Calculations on SrCu2Bi2 (P21/m) with r2SCAN+rVV10 yield a Drude plasma frequency of 4.30 eV, a square root of the mean-square Fermi velocity of 7.52 ×10⁵ m/s, a product of resistivity and mean free path of 22.2 ×10⁻¹⁶ Ω m², a minimum plasma energy ħω_p of 2.35 eV, a maximum Drude plasma frequency of 4.99 eV and a best-axis ρλ of 16.2 ×10⁻¹⁶ Ω m².

Calculations on Ba3TaAs3O (Pnma, orthorhombic) with r2SCAN+rVV10 yield an O quadrupolar coupling constant C_Q (absolute value) of 0.232 MHz and an O NQR frequency ν_NQR (highest line) of 0.068 MHz.

With HSE06, we obtain for ordered Pd2Sb0.5P0.5 (Cmc21, orthorhombic) a calculated band gap with SOC of 0.00 eV.

Calculations on ScCoPdAl (F-43m) with r2SCAN yield a mean Bader effective charge Q_B of Sc of 1.55 e, a mean Bader effective charge Q_B of Co of -0.89 e, a mean Bader effective charge Q_B of Pd of -1.88 e and a mean Bader effective charge Q_B of Al of 1.22 e.